Calculated properties

LaScPt₂Zn₂ in P3̄m1 was studied in r2SCAN meta-GGA, where its bulk modulus K equals 103 GPa.
Within r2SCAN meta-GGA, Zr3AgO in Cmcm is found to have a bulk modulus K of 143 GPa.
Within r2SCAN meta-GGA, Ta₄Nb₃W in P4/mmm is found to have a bulk modulus K of 202 GPa.
MgHfIn in P63/mmc was studied in r2SCAN meta-GGA, where its bulk modulus K equals 87 GPa.
La₄Mn₃TiO₁₂ in P1̄ was studied in r2SCAN+U, where its bulk modulus K equals 152 GPa.
Within r2SCAN+U+rVV10, Fe(H₂PO₄)₂·2H₂O in P2₁/c is found to have a bulk modulus K of 50 GPa.
Experimentally, Zr3N4 (cubic (c-Zr3N4), I-43d) has a bulk modulus of 219 GPa. Zr₃N₄ in Pnma was studied in r2SCAN meta-GGA, where its bulk modulus K equals 206 GPa.
Sc₃CSe in Cmcm was studied in r2SCAN meta-GGA, where its bulk modulus K equals 97 GPa.
Within r2SCAN meta-GGA, MnCN₂ in R3̄m is found to have a bulk modulus K of 103 GPa.
Within r2SCAN meta-GGA, HoMnGe in Pnma is found to have a bulk modulus K of 84 GPa.
Within r2SCAN+U, Mo₂O₃F in Cmcm is found to have a bulk modulus K of 194 GPa.
Ti₂Al₆Si in C2/m was studied in r2SCAN meta-GGA, where its bulk modulus K equals 110 GPa.